First-principles data

| Formula | Symmetry | Case | Functional | Remark | Result |
|---|---|---|---|---|---|
| Li14P2N6O3 | P-3 | (0001) in-plane biaxial strain of +1.2% | PET-OMat-S (machine-learned potential) | - | volume 9.1 Å³ per atom |
| Cu2ScO4 | I41/a | keeping the GdCu2O4 lattice | PBEsol+SOC | - | density of states within about 0.4 eV of the Fermi level 0.432 states/eV per atom; largest spin moment on one atom 0.200 μB; largest orbital moment on one atom, in size 0.008 μB |
| CdSn4S4Te | I4/m | - | HSE06 | doubtful: it includes the strain energy of another functional's geometry | formation energy -0.34 eV per atom |
| Ca4S3 | R-3m | - | LDA | doubtful: it includes the strain energy of another functional's geometry | formation energy -1.96 eV per atom |